Simulation summary

BaYCuO3 (space group Pnma); r2SCAN meta-GGA; mass density 5.33 g/cc; crystal binding energy relative to isolated atoms 5.74 eV per atom